Relaxed structures from a DFT study of these cases:
- an O vacancy with added 2 H near the interface of Al2O3 on GaN(0001)
- an O vacancy near the interface of Al2O3 on GaN(0001)

They can include metastable forms and reference structures, such as a clean host or a free molecule. Learned potentials proposed many of the starting structures, and made any amorphous part.

A periodic cell (Al52Ga75H6N75O78, charge +4), relaxed in r2SCAN:
286
Lattice="11.4785 0 0 -0.4415 11.47 0 -0.3313 -0.3754 23.6772" pbc="T T T"
N 2.541 3.99 0.044
N 8.762 2.463 0.128
N 7.89 5.501 0.062
N 0.804 10.087 0.057
N 6.555 0.174 0.237
N 0.348 1.686 0.2
N 10.973 4.78 0.189
N 4.769 6.269 0.201
N 6.982 8.56 0.164
N 3.927 9.368 0.227
N 1.704 7.058 0.261
N 10.068 7.835 0.289
N 9.175 10.899 0.276
Ga 5.177 1.479 0.674
Ga 2.169 2.192 0.698
Ga 7.376 3.741 0.693
Ga 4.322 4.466 0.745
Ga 10.492 2.995 0.801
Ga 1.263 5.237 0.809
Ga 9.593 6.018 0.833
Ga 6.578 6.757 0.788
Ga 3.497 7.574 0.838
Ga 0.362 8.352 0.842
Ga 5.694 9.833 0.842
Ga 2.558 10.627 0.759
Ga 10.979 11.337 0.808
Ga 8.314 0.732 0.852
Ga 8.706 9.091 0.883
N 5.197 1.442 2.662
N 2.122 2.201 2.672
N 10.513 2.967 2.744
N 7.406 3.729 2.683
N 4.317 4.485 2.708
N 6.544 6.785 2.743
N 2.55 10.618 2.725
N 8.298 0.691 2.78
N 1.248 5.26 2.751
N 9.624 6.019 2.775
N 3.447 7.557 2.775
N 0.368 8.324 2.782
N 8.739 9.088 2.812
N 5.664 9.853 2.774
N 10.967 11.371 2.755
Ga 3.444 0.937 3.327
Ga 5.648 3.215 3.323
Ga 6.517 0.183 3.355
Ga 0.367 1.695 3.355
Ga 8.732 2.482 3.365
Ga 2.565 3.971 3.352
Ga 10.958 4.749 3.375
Ga 7.849 5.498 3.361
Ga 4.776 6.265 3.351
Ga 1.686 7.038 3.396
Ga 10.073 7.804 3.392
Ga 6.968 8.564 3.398
Ga 3.886 9.351 3.363
Ga 0.805 10.104 3.402
Ga 9.186 10.884 3.385
N 6.518 0.171 5.31
N 3.433 0.932 5.296
N 0.352 1.691 5.327
N 8.736 2.467 5.328
N 5.644 3.223 5.291
N 2.55 3.976 5.318
N 10.95 4.745 5.336
N 7.852 5.512 5.317
N 4.768 6.277 5.316
N 6.968 8.576 5.347
N 3.881 9.339 5.324
N 9.183 10.876 5.344
N 1.67 7.029 5.364
N 10.073 7.8 5.361
N 0.788 10.09 5.373
Ga 11.384 -0.086 5.95
Ga 8.281 0.678 5.927
Ga 5.199 1.445 5.916
Ga 2.118 2.198 5.942
Ga 10.501 2.967 5.946
Ga 7.402 3.736 5.934
Ga 4.319 4.493 5.917
Ga 9.612 6.006 5.941
Ga 6.535 6.786 5.942
Ga 3.448 7.551 5.931
Ga 8.739 9.084 5.934
Ga 5.645 9.861 5.941
Ga 2.57 10.62 5.924
Ga 1.229 5.237 5.963
Ga 0.353 8.298 5.978
N -0.093 -0.092 7.949
N 8.274 0.66 7.891
N 5.188 1.448 7.874
N 2.109 2.193 7.928
N 10.493 2.969 7.927
N 7.4 3.739 7.897
N 4.305 4.507 7.88
N 9.604 5.999 7.907
N 6.544 6.803 7.904
N 3.436 7.548 7.904
N 8.746 9.08 7.897
N 5.637 9.868 7.909
N 2.568 10.613 7.89
N 1.212 5.22 7.957
N 0.356 8.28 8.027
Ga 6.502 0.193 8.531
Ga 3.45 0.919 8.503
Ga 0.338 1.712 8.512
Ga 8.709 2.441 8.492
Ga 5.627 3.23 8.476
Ga 2.575 3.97 8.539
Ga 7.841 5.516 8.544
Ga 4.782 6.284 8.489
Ga 1.724 6.967 8.525
Ga 9.997 7.765 8.508
Ga 6.971 8.6 8.507
Ga 3.882 9.331 8.509
Ga 0.824 10.112 8.459
Ga 9.144 10.863 8.499
Ga 10.904 4.751 8.577
N 8.683 2.425 10.433
N 5.606 3.252 10.422
N 4.78 6.313 10.429
N 6.458 0.238 10.505
N 3.43 0.893 10.472
N 2.589 3.951 10.541
N 7.827 5.528 10.527
N 10.024 7.743 10.518
N 7.005 8.651 10.458
N 3.867 9.322 10.466
N 0.83 10.064 10.522
N 9.164 10.864 10.483
N 0.321 1.69 10.561
N 10.86 4.747 10.579
N 1.698 6.927 10.646
Ga 0.343 8.218 10.655
Ga -0.114 -0.133 10.874
Ga 2.139 2.154 11.046
Ga 7.371 3.719 10.998
Ga 5.648 9.897 11.039
Ga 5.138 1.532 11.115
Ga 10.38 2.947 11.076
Ga 4.369 4.557 11.064
Ga 6.522 6.853 11.065
Ga 3.496 7.557 11.127
Ga 8.765 9.102 11.128
Ga 2.624 10.598 11.12
Ga 8.241 0.672 11.174
Ga 1.174 5.095 11.174
Ga 9.533 6 11.309
H 0.508 9.762 12.544
H 8.284 0.536 12.703
O 7.252 3.39 12.828
O 6.617 7.324 12.846
O 4.661 2.097 12.93
O 1.033 4.287 12.91
O 4.733 4.811 12.931
O 3.849 7.53 12.948
O 5.406 9.952 12.869
O 1.931 1.759 12.957
O 10.211 2.784 12.986
O 9.12 8.934 12.976
O -0.011 10.324 13.135
O 2.65 10.765 13.05
O 9.177 6.16 13.188
Al 0.394 2.55 13.616
Al 5.637 3.431 13.74
Al 8.149 7.605 13.722
Al 5.363 8.341 13.82
Al 1.676 0.086 13.944
Al 8.611 2.944 13.896
Al 4.05 6.089 13.95
Al 4.247 10.769 13.937
Al 3.301 2.19 14.167
Al 10.323 9.231 14.341
O 0.097 0.911 14.42
Al 1.21 4.8 14.548
O 8.504 1.37 14.768
O 6.982 8.625 14.844
H 1.312 8.876 14.773
O 2.526 5.885 14.892
O 5.327 0.592 14.968
O 4.141 3.51 15.031
Al 9.489 5.773 15.005
O 4.357 9.402 15.006
O 1.301 3.086 15.133
O 8.98 4.077 15.141
O 5.106 6.86 15.073
O 2.855 0.774 15.204
O 6.664 3.047 15.194
O 9.602 7.727 15.163
Al 10.041 0.67 15.283
O -0.225 5.378 15.258
O 0.547 9.168 15.288
O 9.384 10.395 15.316
Al 6.873 1.224 15.582
O 7.552 6.011 15.637
Al 7.859 9.704 15.966
Al 6.489 7.338 16.162
Al 7.478 4.294 16.27
O 7.05 11.119 16.487
Al 4.354 0.865 16.586
O 10.496 1.72 16.612
Al 2.476 6.503 16.584
Al 0.786 2.217 16.723
O 2.642 8.229 16.68
Al 4.099 9.177 16.7
Al 4.324 3.928 16.778
O 9.634 5.967 17.044
Al -0.187 5.33 17.081
O 7.863 8.368 17.128
Al 0.895 8.713 17.077
O 6.05 1.493 17.197
O 0.791 6.799 17.156
Al 9.484 7.724 17.182
O 3.723 2.383 17.406
O 5.925 4.534 17.36
O 5.308 8.034 17.378
O 0.427 3.75 17.534
O 3.194 5.184 17.483
O 10.656 8.988 17.511
O 3.954 10.763 17.471
O 8.555 3.864 17.738
O 1.444 1.176 17.923
Al 9.536 2.447 17.924
Al 7.069 0.401 18.05
O 1.543 9.705 18.489
O 8.553 1.132 18.564
Al 9.023 5.415 18.746
Al 1.548 -0.096 19.134
O 9.651 7.296 19.108
Al 5.091 7.679 19.109
Al 3.495 2.342 19.203
Al 5.931 4.667 19.204
O 10.809 5.079 19.19
Al 10.246 9.327 19.256
O 5.892 10.841 19.256
O 10.583 2.259 19.353
Al 0.365 3.517 19.409
O 4.677 6.003 19.429
O 3.756 8.806 19.43
O 8.662 10.179 19.38
Al 4.091 10.638 19.402
O -0.62 11.029 19.374
O 2.213 3.608 19.496
Al 2.962 5.311 19.457
O 3.378 0.57 19.563
O 1.712 6.619 19.569
Al 9.873 0.526 19.652
O 4.949 3.271 19.714
O 7.549 5.221 19.725
Al 1.978 8.419 19.756
Al -0.178 6.704 19.876
O 6.519 8.132 19.948
Al 7.098 9.739 19.896
O 0.139 8.488 20.142
O 1.613 -0.311 21.133
O 6.779 2.072 21.349
O 0.503 3.679 21.286
O 3.097 5.128 21.338
O 3.992 10.615 21.333
O 9.348 0.675 21.379
O 3.447 2.261 21.473
O 10.733 6.261 21.538
O 2.066 8.641 21.543
Al 5.318 2.951 21.627
O 8.991 3.872 21.579
O 5.84 4.786 21.576
Al 3.167 0.432 21.703
Al 7.621 5.148 21.711
O 8.017 6.933 21.74
O 4.848 7.648 21.749
O 10.016 9.273 21.706
O 7.233 9.798 21.659
Al 2.247 3.631 21.821
Al 0.499 9.602 21.806
Al 8.378 2.148 21.929
Al 6.645 8.094 21.908
Al 10.605 4.508 22.029
Al 4.513 5.904 22.031
Al 9.625 7.53 22.142
Al 3.693 9.007 22.063
Al 8.773 10.512 22.133
H 6.266 -0.237 22.893
H -0.017 1.283 22.856
H 1.389 6.717 22.918
N 3.106 0.512 23.655
N 5.281 2.864 23.652

A periodic cell (Al52Ga75H6N75O78, charge +4), relaxed in r2SCAN:
286
Lattice="11.4785 0 0 -0.4415 11.47 0 -0.3313 -0.3754 23.6772" pbc="T T T"
N 2.547 3.999 0.034
N 8.766 2.468 0.129
N 7.898 5.508 0.061
N 0.811 10.096 0.056
N 6.56 0.179 0.24
N 0.353 1.691 0.202
N 10.98 4.785 0.179
N 4.776 6.277 0.199
N 6.988 8.565 0.161
N 3.931 9.374 0.221
N 1.708 7.061 0.259
N 10.077 7.837 0.283
N 9.183 10.903 0.284
Ga 5.184 1.487 0.677
Ga 2.173 2.201 0.699
Ga 7.383 3.748 0.7
Ga 4.327 4.471 0.747
Ga 10.496 3 0.804
Ga 1.267 5.239 0.812
Ga 9.602 6.02 0.836
Ga 6.584 6.762 0.793
Ga 3.5 7.578 0.84
Ga 0.368 8.357 0.843
Ga 5.697 9.836 0.846
Ga 2.564 10.636 0.759
Ga 10.986 11.343 0.818
Ga 8.318 0.736 0.859
Ga 8.712 9.093 0.886
N 5.197 1.437 2.664
N 2.122 2.197 2.67
N 10.513 2.963 2.745
N 7.408 3.723 2.689
N 4.316 4.479 2.71
N 6.545 6.778 2.748
N 2.553 10.615 2.721
N 8.299 0.685 2.785
N 1.247 5.251 2.753
N 9.627 6.011 2.778
N 3.447 7.551 2.773
N 0.368 8.316 2.781
N 8.74 9.079 2.813
N 5.665 9.845 2.778
N 10.967 11.365 2.759
Ga 3.443 0.932 3.333
Ga 5.648 3.208 3.331
Ga 6.517 0.177 3.362
Ga 0.368 1.69 3.361
Ga 8.734 2.475 3.378
Ga 2.563 3.962 3.362
Ga 10.958 4.739 3.389
Ga 7.852 5.49 3.37
Ga 4.774 6.258 3.356
Ga 1.686 7.029 3.399
Ga 10.073 7.797 3.401
Ga 6.97 8.557 3.408
Ga 3.884 9.344 3.368
Ga 0.807 10.097 3.402
Ga 9.186 10.874 3.392
N 6.515 0.156 5.316
N 3.426 0.917 5.301
N 0.348 1.674 5.327
N 8.736 2.447 5.341
N 5.642 3.206 5.3
N 2.542 3.955 5.329
N 7.851 5.492 5.328
N 4.76 6.258 5.321
N 3.873 9.32 5.325
N 9.178 10.854 5.348
N 10.945 4.723 5.353
N 1.665 7.009 5.362
N 10.067 7.782 5.368
N 6.966 8.558 5.359
N 0.785 10.072 5.362
Ga 8.28 0.655 5.941
Ga 5.191 1.426 5.925
Ga 7.401 3.715 5.948
Ga 4.312 4.473 5.927
Ga 6.527 6.763 5.945
Ga 3.437 7.533 5.941
Ga 5.635 9.845 5.943
Ga 2.56 10.601 5.932
Ga 2.105 2.175 5.963
Ga 10.503 2.94 5.971
Ga 1.225 5.221 5.978
Ga 9.61 5.989 5.957
Ga 0.352 8.284 5.982
Ga 8.738 9.066 5.956
Ga 10.941 11.364 5.952
N 8.274 0.625 7.908
N 5.178 1.419 7.882
N 7.396 3.708 7.916
N 4.291 4.474 7.89
N 9.599 5.972 7.932
N 6.526 6.765 7.907
N 3.417 7.519 7.916
N 8.74 9.05 7.932
N 5.619 9.844 7.908
N 2.551 10.584 7.888
N -0.54 11.342 7.923
N 2.086 2.155 7.95
N 10.495 2.922 7.956
N 1.204 5.197 7.975
N 0.351 8.257 8.001
Ga 6.495 0.165 8.534
Ga 3.436 0.882 8.516
Ga 8.706 2.405 8.511
Ga 5.614 3.199 8.484
Ga 4.76 6.253 8.498
Ga 1.695 6.956 8.549
Ga 10.026 7.74 8.514
Ga 6.942 8.566 8.486
Ga 3.858 9.307 8.513
Ga 0.803 10.089 8.493
Ga 9.172 10.847 8.527
Ga 0.321 1.633 8.578
Ga 2.557 3.932 8.551
Ga 10.899 4.708 8.589
Ga 7.83 5.49 8.554
N 5.591 3.215 10.431
N 4.754 6.271 10.441
N 6.942 8.6 10.442
N 6.451 0.207 10.511
N 3.417 0.845 10.483
N 8.675 2.375 10.461
N 7.81 5.497 10.546
N 3.844 9.289 10.47
N 0.827 10.031 10.48
N 9.185 10.818 10.505
N 0.291 1.571 10.619
N 2.569 3.897 10.552
N 10.847 4.691 10.595
N 10.04 7.717 10.563
N 1.671 6.899 10.679
Ga 0.356 8.238 10.798
Ga 7.359 3.674 10.998
Ga 8.714 9.04 10.959
Ga 5.604 9.876 11.038
Ga 5.113 1.493 11.121
Ga 2.105 2.088 11.055
Ga 10.392 2.871 11.086
Ga 4.345 4.512 11.071
Ga 6.488 6.81 11.086
Ga 3.476 7.527 11.132
Ga 2.576 10.547 11.141
Ga 8.242 0.609 11.169
Ga 1.164 5.056 11.178
Ga -0.544 11.18 11.198
Ga 9.53 5.962 11.29
H 8.289 0.38 12.71
O 7.236 3.339 12.826
O 4.618 2.058 12.942
O 1.042 4.246 12.916
O 4.743 4.792 12.937
O 6.564 7.306 12.871
O 5.382 9.977 12.876
O 1.891 1.684 12.962
O 10.22 2.728 13.013
O 3.845 7.529 12.955
O 8.846 9.043 12.977
O -0.196 10.393 13.04
O 2.614 10.701 13.054
O 9.216 6.226 13.166
H 8.283 9.818 13.164
Al 0.41 2.514 13.632
Al 5.609 3.385 13.743
Al 8.039 7.467 13.848
Al 5.316 8.378 13.822
Al 1.603 -0.051 13.946
Al 8.612 2.945 13.887
Al 4.083 6.089 13.944
Al 4.201 10.819 13.951
Al 3.229 2.168 14.185
Al 10.398 9.355 14.295
Al 1.279 4.769 14.54
O 0.147 0.937 14.59
H 1.374 8.995 14.725
O 8.502 1.388 14.771
Al 9.609 5.796 14.947
O 2.558 5.888 14.882
O 6.955 8.68 14.855
O 5.384 0.596 14.983
O 4.145 3.479 15.027
O 4.338 9.435 15.01
O 1.398 3.061 15.12
O 8.987 4.137 15.079
O 5.094 6.883 15.101
O 9.715 7.798 15.079
O 2.915 0.696 15.177
O 6.679 3.087 15.197
O -0.158 5.344 15.248
O 0.654 9.401 15.237
Al 10.027 0.697 15.324
O 9.341 10.419 15.271
O 7.593 6.137 15.455
Al 6.891 1.261 15.611
Al 7.849 9.733 15.996
Al 7.507 4.373 16.195
Al 6.478 7.378 16.167
O 7.096 11.163 16.546
Al 4.362 0.883 16.57
Al 2.485 6.531 16.563
O 10.441 1.759 16.65
Al 0.762 2.192 16.684
O 2.659 8.257 16.677
Al 4.11 9.215 16.706
Al 4.34 3.95 16.759
O 9.652 6.001 16.957
Al 0.935 8.789 17.048
Al -0.16 5.343 17.082
O 0.786 6.851 17.102
Al 9.554 7.761 17.112
O 7.908 8.35 17.091
O 6.061 1.536 17.212
O 5.954 4.635 17.299
O 3.74 2.406 17.401
O 5.335 8.091 17.388
O 0.457 3.75 17.497
O 3.206 5.212 17.467
O 10.686 9.055 17.459
O 3.976 10.794 17.482
O 8.559 3.933 17.689
O 1.442 1.167 17.88
Al 9.507 2.503 17.957
Al 7.068 0.455 18.091
O 1.56 9.743 18.481
O 8.531 1.204 18.632
Al 9.032 5.48 18.701
O 9.679 7.322 19.035
Al 1.559 -0.063 19.125
O 10.836 5.119 19.11
Al 5.102 7.714 19.117
Al 3.528 2.374 19.197
Al 5.957 4.712 19.167
Al 10.261 9.367 19.214
O 8.669 10.206 19.346
O 5.898 10.874 19.281
O 10.593 2.303 19.357
Al 0.394 3.541 19.376
Al 2.981 5.337 19.439
O 4.696 6.033 19.407
O 3.761 8.832 19.425
Al 4.096 10.667 19.407
O -0.612 11.065 19.366
O 2.236 3.632 19.477
O 1.722 6.644 19.536
O 3.38 0.603 19.559
Al 9.884 0.565 19.659
O 4.983 3.312 19.682
O 7.572 5.258 19.7
Al 1.983 8.446 19.742
Al -0.164 6.733 19.845
O 6.537 8.163 19.945
Al 7.114 9.772 19.901
O 0.14 8.514 20.108
O 1.619 -0.288 21.129
O 6.787 2.087 21.341
O 0.52 3.723 21.256
O 3.112 5.155 21.321
O 3.989 10.633 21.33
O 9.366 0.688 21.386
O 3.472 2.292 21.456
O 10.727 6.273 21.497
O 2.064 8.657 21.529
Al 5.335 2.977 21.625
O 8.997 3.885 21.57
O 5.855 4.809 21.571
Al 3.174 0.457 21.702
Al 7.634 5.165 21.712
O 8.028 6.95 21.731
O 4.856 7.666 21.737
O 10.032 9.286 21.705
O 7.257 9.815 21.661
Al 2.26 3.659 21.812
Al 0.505 9.625 21.806
Al 8.384 2.16 21.932
Al 6.657 8.112 21.908
Al 10.614 4.521 22.019
Al 4.525 5.922 22.032
Al 9.637 7.543 22.14
Al 3.692 9.021 22.058
Al 8.794 10.526 22.145
H 6.272 -0.232 22.897
H -0.014 1.285 22.858
H 1.393 6.718 22.916
N 3.112 0.525 23.65
N 5.29 2.874 23.65

A periodic cell (Al52Ga75H6N75O78, charge +4), relaxed in r2SCAN:
286
Lattice="11.4785 0 0 -0.4415 11.47 0 -0.3313 -0.3754 23.6772" pbc="T T T"
N 2.544 3.999 0.043
N 8.764 2.471 0.13
N 7.89 5.503 0.065
N 0.815 10.088 0.058
N 6.562 0.178 0.236
N 0.356 1.69 0.194
N 10.977 4.78 0.194
N 4.772 6.278 0.203
N 6.986 8.564 0.157
N 3.936 9.371 0.219
N 1.707 7.059 0.257
N 10.069 7.847 0.261
N 9.186 10.903 0.269
Ga 5.187 1.485 0.685
Ga 2.177 2.199 0.698
Ga 7.376 3.744 0.704
Ga 4.325 4.469 0.747
Ga 10.497 2.995 0.805
Ga 1.268 5.238 0.817
Ga 9.598 6.025 0.827
Ga 6.579 6.763 0.792
Ga 3.498 7.579 0.837
Ga 0.362 8.348 0.835
Ga 5.701 9.836 0.845
Ga 2.573 10.632 0.764
Ga 10.988 11.343 0.807
Ga 8.32 0.735 0.852
Ga 8.711 9.095 0.876
N 5.201 1.437 2.666
N 2.127 2.196 2.666
N 10.517 2.961 2.741
N 7.41 3.723 2.687
N 4.318 4.48 2.707
N 6.546 6.781 2.744
N 2.557 10.616 2.719
N 10.971 11.367 2.744
N 8.303 0.685 2.775
N 1.25 5.253 2.753
N 9.629 6.016 2.768
N 3.449 7.555 2.766
N 0.368 8.318 2.77
N 8.742 9.084 2.802
N 5.667 9.849 2.773
Ga 3.446 0.934 3.332
Ga 5.649 3.21 3.327
Ga 4.772 6.261 3.348
Ga 6.522 0.179 3.358
Ga 0.375 1.689 3.353
Ga 8.739 2.474 3.367
Ga 2.567 3.962 3.358
Ga 10.96 4.741 3.38
Ga 7.855 5.492 3.359
Ga 1.688 7.034 3.39
Ga 10.075 7.801 3.391
Ga 6.973 8.562 3.397
Ga 3.887 9.345 3.364
Ga 0.81 10.099 3.391
Ga 9.192 10.877 3.382
N 6.522 0.161 5.309
N 3.432 0.922 5.297
N 0.36 1.677 5.313
N 8.745 2.448 5.325
N 5.645 3.209 5.291
N 2.549 3.957 5.321
N 10.951 4.725 5.342
N 7.856 5.495 5.316
N 4.758 6.264 5.308
N 1.672 7.017 5.347
N 6.97 8.566 5.346
N 3.876 9.325 5.317
N 0.793 10.081 5.345
N 9.188 10.862 5.334
N 10.073 7.789 5.356
Ga 8.288 0.659 5.93
Ga 5.196 1.43 5.92
Ga 7.407 3.711 5.926
Ga 4.317 4.477 5.917
Ga 9.618 5.994 5.938
Ga 6.526 6.769 5.917
Ga 3.44 7.54 5.936
Ga 8.743 9.076 5.937
Ga 5.636 9.851 5.932
Ga 2.566 10.608 5.926
Ga 10.953 11.37 5.943
Ga 2.111 2.18 5.962
Ga 10.512 2.936 5.953
Ga 1.236 5.231 5.959
Ga 0.363 8.295 5.964
N -0.082 -0.118 7.908
N 8.284 0.633 7.893
N 5.187 1.423 7.877
N 2.095 2.165 7.948
N 10.509 2.911 7.933
N 7.405 3.701 7.887
N 4.301 4.48 7.876
N 1.221 5.215 7.946
N 9.61 5.98 7.917
N 6.521 6.772 7.871
N 3.419 7.531 7.91
N 8.744 9.066 7.911
N 5.618 9.849 7.894
N 2.561 10.597 7.879
N 0.367 8.277 7.968
Ga 6.944 8.568 8.45
Ga 6.508 0.166 8.517
Ga 3.444 0.891 8.519
Ga 8.721 2.411 8.499
Ga 5.625 3.205 8.47
Ga 2.565 3.948 8.54
Ga 10.927 4.696 8.531
Ga 7.819 5.488 8.483
Ga 4.76 6.261 8.482
Ga 1.692 6.974 8.546
Ga 10.05 7.767 8.463
Ga 3.858 9.319 8.516
Ga 0.817 10.102 8.49
Ga 9.191 10.865 8.509
Ga 0.337 1.633 8.591
N 5.609 3.224 10.416
N 4.757 6.28 10.424
N 6.941 8.592 10.399
N 6.478 0.197 10.492
N 3.435 0.862 10.484
N 8.698 2.386 10.452
N 2.574 3.935 10.527
N 10.879 4.672 10.522
N 7.79 5.491 10.468
N 10.058 7.751 10.505
N 3.839 9.306 10.479
N 0.849 10.057 10.468
N 9.213 10.843 10.48
N 0.317 1.569 10.641
N 1.664 6.929 10.666
Ga 0.367 8.284 10.839
Ga 8.71 9.068 10.891
Ga 7.376 3.675 10.983
Ga 9.542 5.952 10.993
Ga 6.494 6.812 11.047
Ga 5.615 9.867 11.012
Ga 8.266 0.616 11.146
Ga 5.15 1.488 11.09
Ga 2.134 2.13 11.061
Ga 10.418 2.87 11.098
Ga 4.35 4.518 11.054
Ga 3.475 7.534 11.124
Ga 1.173 5.087 11.182
Ga 2.579 10.579 11.173
Ga -0.52 11.165 11.243
H 8.293 0.396 12.693
O 7.294 3.42 12.827
O 8.732 9.142 12.841
O 2.027 1.948 12.931
O 4.769 2.007 12.91
O 0.943 4.404 12.918
O 4.723 4.77 12.924
O 6.624 7.241 12.852
O 3.861 7.482 12.943
O 5.426 9.897 12.86
O 10.253 2.732 13.023
O 9.264 6.259 12.956
H 8.242 9.961 13.04
O -0.168 10.176 13.008
O 2.635 10.746 13.108
H 10.144 6.603 13.17
Al 0.465 2.458 13.634
Al 5.643 3.397 13.712
Al 8.105 7.654 13.72
Al 5.333 8.285 13.806
Al 8.656 2.973 13.9
Al 4.017 6.037 13.948
Al 4.258 10.724 13.929
Al 3.368 2.015 14.105
Al 1.155 11.043 14.246
O 0.171 0.821 14.417
Al 10.516 9.339 14.423
Al 1.141 4.808 14.569
O 8.533 1.399 14.784
O 9.657 7.747 14.83
O 2.503 5.862 14.91
O 6.975 8.614 14.853
O 5.336 0.565 14.952
O 4.136 3.409 14.994
O 4.397 9.369 15.011
O 8.973 4.164 15.114
O 5.107 6.802 15.068
O 1.191 3.111 15.165
O 6.679 3.051 15.173
O 9.32 10.394 15.248
O 2.855 0.704 15.262
Al 10.083 0.668 15.25
O -0.259 5.455 15.326
Al 9.46 5.863 15.271
O 0.577 9.661 15.376
Al 6.878 1.223 15.562
O 7.59 6.056 15.638
Al 7.86 9.7 15.979
Al 7.447 4.297 16.248
Al 6.459 7.334 16.157
O 7.038 11.111 16.485
Al 4.34 0.868 16.558
O 10.534 1.691 16.612
Al 2.454 6.562 16.572
Al 0.803 2.258 16.742
Al 4.286 3.935 16.721
O 2.639 8.284 16.71
Al 4.106 9.199 16.704
Al 0.893 8.879 17.011
O 9.637 6.099 17.123
O 7.873 8.357 17.119
O 6.051 1.514 17.167
Al -0.157 5.411 17.155
O 0.781 6.899 17.158
O 5.909 4.548 17.317
O 3.718 2.396 17.381
O 5.316 8.043 17.373
O 0.401 3.79 17.54
O 3.181 5.216 17.46
O 3.98 10.784 17.478
Al 9.409 7.78 17.618
O 10.628 9.006 17.63
O 8.587 3.903 17.692
Al 9.548 2.463 17.877
Al 7.058 0.425 18.032
O 1.45 1.35 18.081
O 8.546 1.163 18.529
O 1.526 9.795 18.503
Al 9.027 5.352 18.815
Al 5.1 7.698 19.11
Al 1.582 -0.017 19.195
Al 3.461 2.362 19.158
Al 5.907 4.664 19.173
O 10.84 5.115 19.189
O 9.594 7.244 19.308
O 5.913 10.874 19.263
O -0.16 -0.309 19.432
O 10.527 2.331 19.354
Al 0.383 3.513 19.4
Al 2.97 5.338 19.448
O 4.686 6.02 19.41
O 3.769 8.835 19.409
Al 10.329 9.486 19.385
O 8.685 10.214 19.379
Al 4.111 10.666 19.402
O 2.22 3.654 19.495
O 3.406 0.597 19.575
O 1.725 6.648 19.567
Al 9.849 0.611 19.659
O 4.926 3.282 19.695
O 7.524 5.187 19.721
Al 1.993 8.459 19.721
Al -0.135 6.718 19.928
O 6.543 8.16 19.925
Al 7.115 9.773 19.901
O 0.168 8.511 20.154
O 1.647 -0.292 21.156
O 6.778 2.107 21.337
O 0.507 3.676 21.281
O 3.094 5.155 21.337
O 4.019 10.632 21.334
O 9.328 0.704 21.38
O 3.452 2.283 21.492
O 2.098 8.658 21.521
Al 5.305 2.967 21.622
O 8.997 3.896 21.575
O 5.826 4.794 21.585
O 10.772 6.266 21.571
Al 3.201 0.455 21.722
Al 7.604 5.146 21.732
O 8.013 6.927 21.733
O 4.863 7.658 21.726
O 10.023 9.306 21.652
O 7.247 9.807 21.66
Al 2.253 3.651 21.822
Al 0.555 9.615 21.833
Al 8.369 2.174 21.939
Al 6.656 8.101 21.905
Al 10.619 4.508 22.041
Al 4.51 5.918 22.038
Al 9.625 7.538 22.111
Al 3.716 9.021 22.059
Al 8.779 10.537 22.133
H 6.267 -0.233 22.893
H -0.007 1.293 22.85
H 1.391 6.705 22.915
N 3.119 0.517 23.662
N 5.286 2.868 23.655
